Computed values

With vdW-DF-cx, we obtain for L12 Rh3V a density of states within about 0.4 eV of the Fermi level of 0.752 states/eV per atom. With DFT-PBEsol, we obtain for Ni3CoB4 in Cm a density of states within about 0.4 eV of the Fermi level of 0.388 states/eV per atom and an energy of mixing from CoB and NiB in the Cmcm structure of -2.420 meV/atom. Calculations on the v_Cu[0] defect (site 3 of 10) in Cu19Ag in P-1 (40-atom supercell) with HSE12s yield a density of states within about 0.4 eV of the Fermi level of 0.219 states/eV per atom. With DFT-r2SCAN, we obtain for Pd3La2Ca in P4/mmm a density of states within about 0.4 eV of the Fermi level of 0.591 states/eV per atom. With DFT-PBEsol, we obtain for the Sn_Al defect (14-fold site) in Al8Mn4Lu in C2/m (substitution level 1/16) a density of states within about 0.4 eV of the Fermi level of 0.677 states/eV per atom. With BEEF-vdW, we obtain for the Ga_i[0] defect in Ga4Cu3IrSr2 in P-4m2 (30-atom supercell) a density of states within about 0.4 eV of the Fermi level of 0.441 states/eV per atom. Calculations on the Mn_Fe defect (site 1 of 3) in Co5Fe3 in P4mm (substitution level 1/12) with DFT-PBEsol yield a density of states within about 0.4 eV of the Fermi level of 0.969 states/eV per atom, a spin polarisation near the Fermi level of -54.38 %, a net spin moment of the cell of 65.98 μB and a largest spin moment on one atom of 2.895 μB. Calculations on CuZr4As in P4/mcc with DFT-r2SCAN yield a density of states within about 0.4 eV of the Fermi level of 0.835 states/eV per atom. Calculations on ScMn2Ga4 in I4/mmm with SCAN+rVV10 yield a density of states within about 0.4 eV of the Fermi level of 0.512 states/eV per atom, a spin polarisation near the Fermi level of -13.13 % and a largest spin moment on one atom of 2.818 μB. Calculations on the Y_Cu[0] defect in CuNiY in Pmma (24-atom supercell) with DFT-r2SCAN yield a density of states within about 0.4 eV of the Fermi level of 0.675 states/eV per atom. With r2SCAN+SOC, we obtain for LaNi2Al3 in P6/mmm a density of states within about 0.4 eV of the Fermi level of 0.623 states/eV per atom. Calculations on neutral vanadium on the aluminum site in AlCuV in I4mm (27-atom supercell) with DFT-PBEsol yield a density of states within about 0.4 eV of the Fermi level of 0.648 states/eV per atom. Calculations on Fe2YBSi in I4mm with r2SCAN+rVV10 yield a density of states within about 0.4 eV of the Fermi level of 0.494 states/eV per atom, a spin polarisation near the Fermi level of 15.89 % and a largest spin moment on one atom of 2.170 μB. With HSEsol, we obtain for the Zr_W defect in Mn4WNb in F-43m (substitution level 1/4) a density of states within about 0.4 eV of the Fermi level of 0.568 states/eV per atom, a spin polarisation near the Fermi level of 45.11 % and a largest spin moment on one atom of 3.774 μB. With WC, we obtain for the O_i[0] defect in Ta2ScBa3O9 in P-3m1 (30-atom supercell) a density of states within about 0.4 eV of the Fermi level of 0.000 states/eV per atom. Calculations on Y5SnSe4 in I4/m with HISS yield a density of states within about 0.4 eV of the Fermi level of 0.350 states/eV per atom. With DFT-PBEsol, we obtain for the La_Y defect in ZnCuRhY3Mg3 in P3 (substitution level 1/9) a density of states within about 0.4 eV of the Fermi level of 0.773 states/eV per atom. Calculations on Bi substituting for Sb in Hf4SbAs2P in P-6m2 (1 in 4) with r2SCAN+SOC yield a density of states within about 0.4 eV of the Fermi level of 0.279 states/eV per atom. With DFT (LDA), we obtain for Cu2Ge in P4/nmm a density of states within about 0.4 eV of the Fermi level of 0.331 states/eV per atom. With DFT-HSE06, we obtain for the v_C[0] defect (site 2 of 2) in Zr8C3N4 in C2/m (30-atom supercell) a density of states within about 0.4 eV of the Fermi level of 0.247 states/eV per atom. Calculations on a neutral Ru-on-La antisite in La2Ru3Ni in R-3m (24-atom cell) with DFT-r2SCAN yield a density of states within about 0.4 eV of the Fermi level of 1.027 states/eV per atom. Calculations on a neutral La vacancy in MgLa2Ni3Sb4 in P-4m2 (30-atom cell) with r2SCAN+rVV10 yield a density of states within about 0.4 eV of the Fermi level of 0.407 states/eV per atom. Calculations on Al6Cu in C2/m with DFT-r2SCAN yield a density of states within about 0.4 eV of the Fermi level of 0.344 states/eV per atom. With DFT-HSE06, we obtain for Hf2Sb in I4/mmm a density of states within about 0.4 eV of the Fermi level of 0.560 states/eV per atom.